1. orthorhombic USSe (No. 62): HSE06 (remark: doubtful: it includes the strain energy of another functional's geometry) formation energy -1.9 eV per atom